When a-Ag<sub>0.25</sub>Ge<sub>0.09</sub>Te<sub>0.66</sub> is calculated with r2SCAN+rVV10 (remark: a learned potential made the glass), the specific heat capacity in the harmonic approximation at 100 K is 0.179 J/g·K, the specific heat capacity in the harmonic approximation at 150 K is 0.195 J/g·K, the specific heat capacity in the harmonic approximation at 200 K is 0.202 J/g·K, the specific heat capacity in the harmonic approximation at 250 K is 0.206 J/g·K, the specific heat capacity in the harmonic approximation at room temperature is 0.207 J/g·K and the specific heat capacity in the harmonic approximation at 400 K is 0.209 J/g·K.
We ran r2SCAN+rVV10 on a-Ge<sub>0.18</sub>As<sub>0.41</sub>Te<sub>0.41</sub> (remark: a learned potential made the glass) and found that its specific heat capacity in the harmonic approximation at 500 K is 0.256 J/g·K and its specific heat capacity in the harmonic approximation at 600 K is 0.257 J/g·K.
When a-SiAlSrO<sub>x</sub>N<sub>y</sub> (Si:Al:Sr = 58:33:9, O:N = 73:27) is calculated with r2SCAN+rVV10 (remark: a learned potential made the glass), the specific heat capacity in the harmonic approximation at 100 K is 0.226 J/g·K, the specific heat capacity in the harmonic approximation at 150 K is 0.369 J/g·K, the specific heat capacity in the harmonic approximation at 200 K is 0.493 J/g·K, the specific heat capacity in the harmonic approximation at 250 K is 0.598 J/g·K, the specific heat capacity in the harmonic approximation at room temperature is 0.684 J/g·K and the specific heat capacity in the harmonic approximation at 400 K is 0.812 J/g·K.
When amorphous Si58Al33Sr9 oxynitride with 50% N is calculated with r2SCAN+rVV10 (remark: a learned potential made the glass), the specific heat capacity in the harmonic approximation at 500 K is 0.886 J/g·K and the specific heat capacity in the harmonic approximation at 600 K is 0.942 J/g·K.